Calculated properties

According to a mean-field microkinetic model on rev-vdW-DF2 (worse than guessing on published processes), thermal ALD of Mo on Mo(110) from Mo(N(CH3)2)4, then HI, then H2 (doses: 10 Pa for 2 s then 100 Pa for 10 s then 100 Pa for 10 s, with 5 s purges) (remark: this model missed its lab check; the model has no sink for the precursor's carbon, so any that stays limits growth; saturation is unsure, as dense layers rebuild the surface; no growth of Mo, with solid C favoured; that may be false, as this functional puts deposition too far uphill) has a net areal density of Mo atoms added per cycle at 100 °C of 0.00 atoms/nm², a net areal density of Mo atoms added per cycle at 200 °C of 0.00 atoms/nm² and a net areal density of Mo atoms added per cycle at 300 °C of 0.00 atoms/nm².